Calculated properties

formula  symmetry  theory  volume per atom [Å^3/atom]
BaAcCrO4  I4mm, tetragonal  r2SCAN+U  14.7
Ca8Zn2Al  Immm, orthorhombic  r2SCAN  31.6
HfTa4Ir5  P4/mmm  r2SCAN  16.1
TbWB4  Pbam, orthorhombic  r2SCAN  10.6
CaPd4In6  I-42m, tetragonal  r2SCAN  22.1
FeGeOSe  Pca2_1, orthorhombic  r2SCAN+rVV10  18.2
LaSc5Sb6  C2/m  r2SCAN+rVV10  26.8
AmAsO4  I4_1/a, tetragonal  r2SCAN  12.6